DFT results

compound & space group & theory & remark & magnetic moment [μB/atom] & expt. \\
\hline
SrFeP2O7 & P21/c & r²SCAN+U & - & 0.00 & - \\
TaOsC & P3 & r2SCAN & - & 0.00 & - \\
Ag$_2$ZnCoS$_3$ & Cc & HSE06+D3 & - & 0.00 & - \\
ScGeNbO6 & Pna21 & r2SCAN & - & 0.00 & - \\
CaCu3HfTc3O12 & R-3 & r²SCAN+U & - & 0.30 & - \\
Hf2PNSe & R3m & r²SCAN+rVV10 & - & 0.00 & - \\
Ca$_3$Fe$_2$B$_4$C$_4$AsP & Aea2 & PBEsol & the magnetic order is undecided & 0.00 & - \\
NbO-type MoN & - & r2SCAN & - & 0.00 & - \\
CoSbO$_2$(PO$_4$) & I4$_1$/amd & r²SCAN+U+rVV10 & - & 0.00 & - \\
Sc$_2$SnSiSe$_6$ & R3 & r²SCAN+rVV10 & - & 0.00 & - \\
Fe3Al & Pm-3n & revTPSS & - & 1.64 & Fe3Al (Fm-3m): saturation moment per atom 1.3 μB \\
majindeite (Mg$_2$Mo$_3$O$_8$) & - & HSE06 & - & 0.00 & - \\